| formula | symmetry | case | theory | remark | result |
|---|---|---|---|---|---|
| Ge₃Si₂C | P3m1, #156 | (101̄0) in-plane biaxial strain of +2%, no out-of-plane cell relaxation | DFT (PBEsol) | - | average DOS within approximately ±0.4 eV of the Fermi level 0.166 states/eV per atom; energy relative to the unstrained structure 9.900 meV/atom; mean in-plane normal stress in the tension-positive convention 4.277 GPa |
| tungsten telluride (W₅Te₈) | C2/m, #12 | +0.75% strain applied along the [001] axis | r2SCAN meta-GGA | - | average DOS within approximately ±0.4 eV of the Fermi level 0.529 states/eV per atom; energy relative to the unstrained structure 0.506 meV/atom; uniaxial stress (tension positive) 0.868 GPa |
| Pd₁₂CoSn₃ intermetallic | P4/mmm, #123 | - | r2SCAN meta-GGA | - | average DOS within approximately ±0.4 eV of the Fermi level 0.548 states/eV per atom; spin polarization ratio near the Fermi energy -8.23 %; maximum site-projected spin moment 2.336 μB |
| Nb₃Ru₅Co₄ intermetallic | Pmmm, #47 | - | optB86b-vdW | - | average DOS within approximately ±0.4 eV of the Fermi level 1.097 states/eV per atom |
| W₄ReMo₃Sn₄ intermetallic | Amm2, #38 | (100) in-plane biaxial strain of +1.5%, no out-of-plane cell relaxation | DFT-LDA | - | average DOS within approximately ±0.4 eV of the Fermi level 0.455 states/eV per atom |
| chromium titanium vanadium nitride (Cr₂TiVN₄) | Cm, #8 | - | DFT (PBEsol) | - | average DOS within approximately ±0.4 eV of the Fermi level 0.462 states/eV per atom; maximum site-projected spin moment 1.962 μB |
| ordered ZrSe₁.₂Te₀.₈ | P3̄m1, #164 | +1% (0001) biaxial strain | HSE12s+SOC | - | average DOS within approximately ±0.4 eV of the Fermi level 0.195 states/eV per atom |
| iridium platinum nickel silicide (IrPt₄Ni₃Si₄) | Pm, #6 | - | r2SCAN meta-GGA | - | average DOS within approximately ±0.4 eV of the Fermi level 0.237 states/eV per atom |
| Sb₆SeS₅ | P1, #1 | at 1 GPa | rev-vdW-DF2 | - | average DOS within approximately ±0.4 eV of the Fermi level 0.187 states/eV per atom |
| copper gallium sulfide (CuGaS₂) | F4̄3m, #216 | - | DFT (PBEsol) | - | average DOS within approximately ±0.4 eV of the Fermi level 0.230 states/eV per atom; energy relative to the ordered P4̄m2 structure 87.30 meV/atom |
| ordered Hf₀.₅Zr₀.₅WCN | C2/m, #12 | - | r2SCAN+D3(BJ) | - | average DOS within approximately ±0.4 eV of the Fermi level 0.400 states/eV per atom |
| Cs2KVBr6 | Fm-3m | no spin | WC | doubtful: the average over energy may be far from the value at the Fermi level itself, and can even change the other way | average DOS within approximately ±0.4 eV of the Fermi level 0.822 states/eV per atom |